Computed values

Crystal & Case & Functional & Remark & Result \\
\hline
unsaturated bond on a Si atom bonded to three other Si atoms, close to the interface of Si$_2$N$_2$O on Si(001) & 1.0 Å into the Si from interface 2, total charge 0, reaction: Si-H → bare Si + H in a nearby bond & r2SCAN & one path at one site in one model; the same calculation in HSE06 missed its lab check & activation energy of the forward reaction 2.35 eV; energy of the transition state relative to the final state 0.53 eV; energy of the final state relative to the initial state 1.82 eV \\
amorphous form of InGaZnO$_4$ & O atom (bonded to 1 In and 2 Zn; to 1 In, 1 Ga and 2 Zn without the defect; 3.49 Å from the defect) at interstitial H (charge +1; as a hydroxyl; nearest metals Ga at 2.4 Å, Zn at 2.6 Å, Ga at 2.6 Å, Ga at 3.1 Å and Zn at 3.1 Å) & HSE06 on r2SCAN geometries & such values missed their lab check; a learned potential made the glass; the sign means little, as η is near 1 & ¹⁷O NMR quadrupolar coupling parameter C_Q 2.72 MHz \\
uncoated AlN(10$\bar{1}$0) substrate & ordered monolayer of the thiol C12H26S (R-SH → RS* + H*, R = dodecyl, H* on a surface anion), molecules packed at 4.32 per nm², 2 to a cell & rev-vdW-DF2 & this kind of calculation missed its lab check; such changes were mostly too negative & work function change upon coating (vacuum level shift, no band bending) -0.43 eV \\
a-HfO$_2$ with a surface OH coverage of 6.7 per nm² & tetrakis(dimethylamido)hafnium adsorbed on a full inhibitor layer of chlorotrimethylsilane (bound by SiMe3Cl + H* → SiC3H9* + HCl; 2.5 per nm²), 1.19 nm² surface unit cell & transition-state theory on r2SCAN+rVV10 & not checked against measurements; one patch of a glass that a learned potential made; with estimated vibrations & activation energy for molecular desorption from the Arrhenius equation at 250 °C 0.79 eV; log10 of the prefactor of molecular desorption in s⁻¹ at 250 °C 19.1; base-10 logarithm of the rate constant for desorption of the intact molecule in s⁻¹ at 150 °C 9.6; base-10 logarithm of the rate constant for desorption of the intact molecule in s⁻¹ at 250 °C 11.4; base-10 logarithm of the rate constant for desorption of the intact molecule in s⁻¹ at 350 °C 12.7 \\